formula, space group, system, theory, remark, result
fluorite-type ScH2, Fm-3m, +2% biaxial strain in the (001) plane, r²SCAN, -, lowest optical phonon at the zone centre (negative if imaginary) 957.9 cm⁻¹
Ta2Mo2O11, #166, +1.5% axial strain in the [11-20] direction, PBE+D3(BJ), doubtful, hole mass (harmonic mean over directions) 2.303 m_e
InGaAs2, Cm, Cm order with 44% unlike pairs, PET-MAD-S 1.6+D3(BJ) (machine-learned potential), -, energy of formation -0.38 eV per atom
Sb4GaVO10, #8, -1.6% (001) biaxial strain, GGA-PBE, -, "energy relative to the unstrained cell 3.190 meV/atom; mean in-plane stress, positive in tension -1.857 GPa"
CuSn2ZnO4, #99, -, LDA, -, density of states within about 0.2 eV of the Fermi level 0.231 states/eV per atom
TiZrN2, #123, pressure: 4 GPa, GGA-PBEsol, -, volume 10.5 Å³ per atom
Ag2CuSn, #25, +2% axial strain in the [010] direction, GGA-PBEsol, -, "density of states within about 0.2 eV of the Fermi level 0.259 states/eV per atom; energy relative to the unstrained cell 1.510 meV/atom; uniaxial stress, positive in tension 1.120 GPa"
WMoO6, #65, -, PET-OMat-S (machine-learned potential), -, shear modulus (Hill average) 105.5 GPa; Young's modulus (Hill average) 259.8 GPa; Poisson's ratio (Hill average) 0.231; longitudinal speed of sound in a polycrystal 7.721 km/s; transverse speed of sound in a polycrystal 4.565 km/s; elastic Debye temperature 605.1 K
CuAgBrI, #160, -, PBE+D3(BJ), -, volume 29.1 Å³ per atom
HfCoSi4, #38, at the lattice parameters of HfTiSi4, GGA-PBEsol, -, computed band gap 0.00 eV
YHfNbAl, #25, -, LAK, -, density of states within about 0.2 eV of the Fermi level 1.061 states/eV per atom; mean Fermi velocity 2.765 10⁵ m/s
Al2AsSb, #115, -, LDA, -, volume 25.5 Å³ per atom
Zr3PtS8, #166, -, PET-MAD-S 1.6 (machine-learned potential), -, lowest optical phonon at the zone centre (negative if imaginary) -32.64 cm⁻¹
HfPtSi, #216, -, PET-MAD-S 1.6+D3(BJ) (machine-learned potential), -, bulk modulus 178 GPa
BIT (Bi4Ti3O12), #12, -, GGA-PBE, -, mean electron mass 0.63 electron masses
TiWMoAl, #216, -, SevenNet-l3i5 (machine-learned potential), -, energy of formation -0.23 eV per atom
BST 50/50 (BaSrTi2O6), #123, -, rigid-ion Morse (force field), -, lowest optical phonon at the zone centre (negative if imaginary) 113.4 cm⁻¹
In7N2P3As2, #44, -, PET-OMat-S (machine-learned potential), -, bulk modulus 65 GPa
In3AlN3Sb, Pmm2, -, r²SCAN+rVV10, -, density of states within about 0.2 eV of the Fermi level 0.118 states/eV per atom
PdNiGe2, #11, +3% (001) biaxial strain, PET-OMAD-S (machine-learned potential), -, "energy relative to the unstrained cell 13.79 meV/atom; mean in-plane stress, positive in tension 4.891 GPa"
WGeTi, #12, -, MACE-MPA-0 (machine-learned potential), doubtful, volume 16.2 Å³ per atom
cubic perovskite calcium tin oxide, #221, -, RPBE, doubtful, hole mass (harmonic mean over directions) 1.103 m_e
Hg2SSe, #156, -, GGA-PBEsol, without LO-TO splitting, top optical phonon 268 cm⁻¹
BiSb3Se3Te3, -, "isolated sheet, uniaxially strained in-plane by +2%, normal to a shortest lattice vector", MACE-MPA-0+D3(BJ) (machine-learned potential), -, "energy relative to the unstrained cell 1.586 meV/atom; uniaxial stress, positive in tension 0.838 N/m"
CaFeIn4, #63, -, GGA-PBE, -, "computed gap between filled and empty bands at the mesh's k-points, which can be wider than the band gap (0 if under 0.1 eV) 0.00 eV"
ScNbSe4, P-6m2, -2.4% biaxial strain in the (0001) plane, optB86b-vdW, -, density of states within about 0.2 eV of the Fermi level 0.935 states/eV per atom
RhCuAl2, Fm-3m, -, MACE-MPA-0 (machine-learned potential), -, volume 13.3 Å³ per atom
tungsten telluride (WTe2), -, "isolated sheet, biaxial strain ε_∥ = +2%", WC, -, "energy relative to the unstrained cell 9.848 meV/atom; mean in-plane stress, positive in tension 2.067 N/m"
ScSbSTe2, -, isolated sheet, HSEsol, -, computed smallest direct gap 1.567 eV
Al2PAs, R3m, -, GGA-PBE, -, computed smallest direct gap 2.174 eV
InGaAsSb, #25, -, GGA-PBEsol, -, bulk modulus 53 GPa
Ti4AgCu3, #38, -1% (001) biaxial strain, GGA-PBEsol, -, longest distance from Ag to its first shell of neighbours 2.763 Å; strain normal to the (001) plane 1.284 %